Computed values

hydrogen-terminated silicon (111) with one Si-H bond per top-layer atom, etch step (*Si)GeH(OH)2 → *Si(OH) + GeH(OH)(g) (GeH(OH) leaving), 1.15 nm² supercell; HSE06-D3(BJ)//r2SCAN+rVV10 with a ωB97M-V cluster correction (remark: r2SCAN+rVV10 missed its lab check on barriers); kinetic barrier: 1.22 eV; effective activation energy Ea,eff (largest rise from any state to any subsequent state, desorption included): 1.22 eV
amorphous SiO₂ (4.1 OH/nm²), etch step (*O)3Si(OH) + HF(g) + H2O(g) → (*O)2SiF(OH) + *OH + H2O(g) (HF breaking the Si-O back bond, with H2O as the proton's relay), 1.45 nm² cell, Si site starting with 1.59, 1.61, 1.64 and 1.65 Å bonds to O; ωB97M-V//r2SCAN+rVV10 (remark: r2SCAN+rVV10 missed its lab check on barriers; one patch of a glass that a learned potential made; one site of one small amorphous model; the surface is metastable, as it has a lower form); Ea from the adsorbed state: 0.97 eV; relative energy of the transition state, with the separated reactants as zero: -0.31 eV; reverse barrier from the adsorbed products: 1.51 eV
hydroxylated monoclinic HfO₂(1̄11) with 2.3 terminal and 2.3 bridging OH/nm², reaction O-H* + (O)2Hf(NMe2)2* → (O)3Hf(NMe2)* + HNMe2 (later ligand exchange; following O-H* + Hf(NMe2)4 → O-Hf(NMe2)3* + HNMe2 and then O-H* + O-Hf(NMe2)3* → (O)2Hf(NMe2)2* + HNMe2; the grafted Hf is bonded to four O of the surface), surface cell area 1.31 nm²; HSE06-D3(BJ)//r2SCAN+rVV10 (remark: r2SCAN+rVV10 missed its lab check on barriers; may be largely strain); activation barrier from the start of the path: 0.74 eV; reverse barrier from the adsorbed products: 0.51 eV; Ea,overall incl. desorption (largest energy increase from any state to a later one): 1.99 eV
Si₀.₅Ge₀.₅(100)-(2×1) with one Cl per dimer atom, etch step (*Si)SiCl3 + HCl(g) → *SiH + SiCl4(g) (HCl breaking the last Si-Si back bond; once the site has reacted with 2 HCl), surface unit cell of 1.22 nm²; rev-vdW-DF2//r2SCAN+rVV10 (remark: r2SCAN+rVV10 missed its lab check on barriers; a higher saddle may lie on the way; a lower path may exist; includes the strain of a crowded layer; one random arrangement of the alloy); Ea from the adsorbed state: 1.78 eV; relative energy of the transition state, with the separated reactants as zero: 1.62 eV; reverse barrier from the adsorbed products: 3.44 eV; Ea,overall (largest rise from any state to a later one, incl. desorption): 1.78 eV
fluorinated α-Al₂O₃ (0001) surface with an F coverage of 15.3 nm⁻², ligand transfer F* + AlCl(CH3)2 → CH3* + AlFCl(CH3), which hands CH3 to a top Al atom (originally bonded to 3 O and 3 F), surface unit cell of 1.37 nm²; HSE06-D3(BJ)//r2SCAN+rVV10 (remark: r2SCAN+rVV10 missed its lab check on barriers; a surface atom is also pulled from its site); Ea from the adsorbed state: 1.79 eV; relative energy of the transition state, with the separated reactants as zero: 1.29 eV; reverse barrier from the adsorbed products: 0.80 eV
β-Si₃N₄(0001) with a mixed termination of 6.0 NH₂ nm⁻² and 6.0 NH nm⁻², etch step (*N)2(*NH)SiBr + HF(g) + H2O(g) → (*N)2(*NH)SiF + HBr(g) + H2O(g) (HF replacing Br, with H2O as the proton's relay), 1.50 nm² supercell; r2SCAN+rVV10 (remark: this method missed its lab check on barriers; a higher saddle may lie on the way; the saddle covers only part of the step); Ea (from the adsorbed state): 1.48 eV; transition-state energy minus the sum of the isolated reactant energies: 0.27 eV; reverse barrier from the adsorbed products: 1.69 eV
bare TiN(100) surface, reaction [C5HF6O2]* + MoCl5 → Cl* + [C5HF6O2]MoCl4* at a full inhibitor layer of hexafluoroacetylacetone (enol) (bound by Hhfac → C5HO2F6* + ½ H2; 2.8 per nm²), 1.78 nm² surface unit cell; rev-vdW-DF2//r2SCAN+rVV10 (remark: not checked against measurements; from a constrained structure, not a true saddle; the adsorbed precursor is ionized, so this holds only at about one per cell); activation barrier relative to the adsorbed state: 3.70 eV
clean Si(001)-2×1, reaction PH3(g) → PH2* + H* (dissociative adsorption; PH2 goes to the Si atom and H to the Sn atom) at the two atoms of one dimer (bare Si and bare Sn), 2.36 nm² cell; rev-vdW-DF2//r2SCAN+rVV10 (remark: r2SCAN+rVV10 missed its lab check on barriers); Ea from the adsorbed state: 1.12 eV; ΔE‡ measured from the infinitely separated reactants: -0.12 eV; reverse barrier: 1.17 eV
OH-terminated amorphous Ta₂O₅ (4.7 OH nm⁻²), reaction O-H* + Ru(EtCp)2 → O-Ru(EtCp)* + EtCpH (Ru(EtCp)2 = bis(ethylcyclopentadienyl)ruthenium) at a full inhibitor layer of (dimethylamino)trimethylsilane (bound by SiMe3(NMe2) + H* → SiC3H9* + C2H7N; 3.9 per nm²), less one molecule per cell,, 1.27 nm² surface unit cell; rev-vdW-DF2//r2SCAN+rVV10 (remark: not checked against measurements; crowded by its periodic images; one patch of a glass that a learned potential made; the slab has a lower form); activation barrier relative to the adsorbed state: 2.63 eV
bare Mo(110), reaction Hthd → C11H19O2* + H* (by C-H scission; Hthd = 2,2,6,6-tetramethyl-3,5-heptanedione (enol)), 1.54 nm² cell; r2SCAN+rVV10 (remark: this method missed its lab check on barriers); activation barrier relative to the adsorbed state: 0.72 eV; transition-state level, with the zero of energy at the separated reactants: -2.43 eV
bare (0001) face of ruthenium, reaction SiMe3(OMe) → C4H11OSi* + H* (by C-H scission; SiMe3(OMe) = methoxytrimethylsilane), 1.01 nm² surface unit cell; rev-vdW-DF2//r2SCAN+rVV10 (remark: r2SCAN+rVV10 missed its lab check on barriers); activation barrier relative to the adsorbed state: 0.40 eV; transition-state level, with the zero of energy at the separated reactants: -0.34 eV
bare (110) face of tungsten, reaction C7H5O* + H2 → benzaldehyde + H* at a full inhibitor layer of benzaldehyde (bound by benzaldehyde → C7H5O* + ½ H2; 2.0 per nm²), 1.48 nm² surface unit cell; rev-vdW-DF2//r2SCAN+rVV10 (remark: r2SCAN+rVV10 missed its lab check on layers' densities and losses; a lower path may exist); activation barrier relative to the adsorbed state: 0.62 eV; transition-state level, with the zero of energy at the separated reactants: 0.58 eV; largest local barrier along the path, from an on-path minimum: 0.87 eV
clean Si(001)-2×1 at an in-plane strain of +3.0%, reaction Ga (second layer) + Si (top layer) → Ga (top layer) + Si (second layer) (direct exchange between the top two layers; the two bonded atoms swap places directly, with no adatom or vacancy to help), surface cell area 2.51 nm²; rev-vdW-DF2//r2SCAN+rVV10 (remark: not checked against measurements; a bare dimer is flat rather than buckled in some state; a structure isn't fully relaxed; its electronic state is in doubt; on this stretched face a flat dimer may be lower; other bonds change too); forward reaction barrier, Ea,fwd: 1.43 eV; reverse barrier: 1.91 eV
bare (111) face of copper, reaction thiophene → C4H3S* + H* (by C-H scission), 0.88 nm² surface unit cell; RPBE//r2SCAN+rVV10 (remark: r2SCAN+rVV10 missed its lab check on barriers); activation barrier relative to the adsorbed state: 1.44 eV; transition-state level, with the zero of energy at the separated reactants: 1.96 eV
clean Si(001) 2×1, reaction SiH3CH3(g) → SiH2CH3* + H* (dissociative adsorption; SiH2CH3 goes to the P atom and H to the Si atom) at the two atoms of one dimer (bare Si and bare P), surface cell area 2.36 nm²; r2SCAN+rVV10 (remark: this method missed its lab check on barriers); Ea from the adsorbed state: 0.28 eV; ΔE‡ measured from the infinitely separated reactants: -0.02 eV; reverse barrier: 1.65 eV; overall kinetic barrier (largest cumulative energy climb between any state and a later one): 0.28 eV
a-Si₂N₂O slab carrying 1.7 NH₂, 3.4 OH and 3.4 NH per nm² of surface, etch step (*NH)2(*O)SiF + HF(g) → (*NH)(*O)SiF2 + *NH2 (HF breaking the Si-N back bond), at the Si initially coordinated to one F (1.59 Å), one O (1.64 Å) and two N (1.69, 1.71 Å), cleavage of its 1.71 Å bond, 1.18 nm² surface cell; HSE06-D3(BJ)//r2SCAN+rVV10 (remark: r2SCAN+rVV10 missed its lab check on barriers; its edge-sharing tetrahedra may be unusually reactive; one patch of a glass that a learned potential made; one site of one small amorphous model; the surface is metastable, as it has a lower form); Ea (from the adsorbed state): 1.01 eV; transition-state energy minus the sum of the isolated reactant energies: 0.41 eV; reverse barrier: 1.53 eV